r2SCAN+U gives BaMo₂O₂(P₂O₇)₂ (P2₁/c, No. 14) an average Bader charge of Ba of 1.75 e, an average Bader charge of Mo of 2.68 e, an average Bader charge of P of 3.89 e and an average Bader charge of O of -1.42 e.
r2SCAN meta-GGA gives YZnF₆ (Fm3̄m, No. 225) an intensity reflection coefficient at 450 nm of 7 %, an intensity reflection coefficient at 550 nm of 1 %, an intensity reflection coefficient at 633 nm of 1 % and an intensity reflection coefficient at 650 nm of 2 %.
r2SCAN+rVV10 gives Ba₂N₂At (C2/c, No. 15) a N–N nearest-neighbor distance of 1.29 Å, a nearest-neighbour bond length d(Ba–N) of 2.56 Å and a nearest-neighbour bond length d(Ba–At) of 3.64 Å.
r2SCAN meta-GGA gives Cu₈Au₄Ga (Pmm2, No. 25) an absorptive part of the interband relative permittivity at 0.5 eV of 164, an absorptive part of the interband relative permittivity at 0.75 eV of 83, an absorptive part of the interband relative permittivity at 1 eV of 38, an absorptive part of the interband relative permittivity at 1.25 eV of 22, an absorptive part of the interband relative permittivity at 1.5 eV of 13 and an absorptive part of the interband relative permittivity at 2 eV of 10.
r2SCAN meta-GGA predicts that CuV2Te2O10 (P-1) has a C45 of 11.9 GPa, a C46 of 3.4 GPa and a C56 of 5.8 GPa.
In experiments on VO2 (P21/c), the density is 4.65 g/cm³ (specific gravity). r2SCAN+U predicts that VO₂ (vanadium(IV) oxide) (Cc, No. 9) has an E_hull of 80 meV per atom and a density of 4.05 g/cm³.
r2SCAN meta-GGA gives La₂Au₃Ga₂ (Cmcm, No. 63) a CIELAB lightness L* of 79, a color coordinate a* of -2, a CIELAB b* of 5 and a chroma C* of 5.
r2SCAN meta-GGA gives Pt₂AlSn (P2₁/m, No. 11) an average Bader charge of Pt of -1.49 e, an average Bader charge of Al of 2.09 e and an average Bader charge of Sn of 0.89 e.